First-principles data

Pt(111) with adsorbed Pt(CH3)2(CO)2 by optB88-vdW//rev-vdW-DF2 (remark: the same calculation in rev-vdW-DF2 missed its lab check on binding energies) -> harmonic free energy of adsorption at 10 Pa and 200 °C -1.31 eV, harmonic free energy of adsorption at 10 Pa and 300 °C -1.02 eV, harmonic free energy of adsorption at 10 Pa and 400 °C -0.74 eV
Mo(111) with adsorbed MoO2I by optB88-vdW//rev-vdW-DF2 (remark: the same calculation in rev-vdW-DF2 missed its lab check on binding energies; a pose with a barely broken bond is lower; some starts fell apart, so it may be short-lived) -> harmonic free energy of adsorption at 10 Pa and 200 °C -5.46 eV, harmonic free energy of adsorption at 10 Pa and 300 °C -5.15 eV, harmonic free energy of adsorption at 10 Pa and 400 °C -4.84 eV
HI adsorbed on Al/Cu-terminated η2-CuAl(001) (axes b < c < a) by rev-vdW-DF2 (remark: this method missed its lab check on binding energies; some starts fell apart, so it may be short-lived) -> harmonic free energy of adsorption at 10 Pa and 200 °C 0.66 eV, harmonic free energy of adsorption at 10 Pa and 300 °C 0.87 eV, harmonic free energy of adsorption at 10 Pa and 400 °C 1.08 eV
AlH3(N(CH3)3)/NiAl(100) (Al-terminated) by r²SCAN+rVV10//rev-vdW-DF2 (remark: the same calculation in rev-vdW-DF2 missed its lab check on binding energies) -> harmonic free energy of adsorption at 10 Pa and 200 °C -1.78 eV, harmonic free energy of adsorption at 10 Pa and 300 °C -1.50 eV, harmonic free energy of adsorption at 10 Pa and 400 °C -1.23 eV
SiH3Br(ads) on HfSi(210) (Si-term., b < c < a) by optB88-vdW//rev-vdW-DF2 (remark: the same calculation in rev-vdW-DF2 missed its lab check on binding energies; some starts fell apart, so it may be short-lived) -> harmonic free energy of adsorption at 10 Pa and 200 °C -0.44 eV, harmonic free energy of adsorption at 10 Pa and 300 °C -0.19 eV, harmonic free energy of adsorption at 10 Pa and 400 °C 0.07 eV
[CH3][N]1[SiH]2[N]([CH3])[C]12[CH3] adsorbed on Ni/Si-terminated NiSi(010) (axes b < a < c) by optB88-vdW//rev-vdW-DF2 (remark: the same calculation in rev-vdW-DF2 missed its lab check on binding energies; a pose with a barely broken bond is lower; some starts fell apart, so it may be short-lived) -> harmonic free energy of adsorption at 10 Pa and 200 °C -1.51 eV, harmonic free energy of adsorption at 10 Pa and 300 °C -1.15 eV, harmonic free energy of adsorption at 10 Pa and 400 °C -0.81 eV
Hacac adsorbed on Rh(100), Hacac: acetylacetone (enol) by r²SCAN+rVV10//rev-vdW-DF2 (remark: the same calculation in rev-vdW-DF2 missed its lab check on binding energies) -> harmonic free energy of adsorption at 10 Pa and 200 °C -1.14 eV, harmonic free energy of adsorption at 10 Pa and 300 °C -0.83 eV, harmonic free energy of adsorption at 10 Pa and 400 °C -0.52 eV
CH3OH adsorbed on the Al-terminated Ni2Al3(10-11) surface by RPBE//rev-vdW-DF2 (remark: the same calculation in rev-vdW-DF2 missed its lab check on binding energies) -> harmonic free energy of adsorption at 10 Pa and 200 °C 0.72 eV, harmonic free energy of adsorption at 10 Pa and 300 °C 0.95 eV, harmonic free energy of adsorption at 10 Pa and 400 °C 1.18 eV